{"formula": "Sc₄AlSeS₂", "sg": "P2/m", "xc": "DFT (r2SCAN)", "computed band gap [eV]": 0.00}
{"formula": "Al₃SbO₇", "sg": "R3m", "xc": "MACE-MPA-0 (machine-learned potential)", "remark": "without LO-TO splitting", "top optical phonon [cm-1]": 929}